Calculations on NbTaC (P3m1) with linear response in r2SCAN yield a λ_ep (r2SCAN) of 0.20.